When molybdenum-site beryllium in 2H-molybdenum ditelluride is calculated with DD-RSH-CAM, the distance between Be and its nearest neighbor Te in the -2 charge state is 2.52 Å and the beryllium displacement from the lattice site in the -2 charge state is 1.31 Å.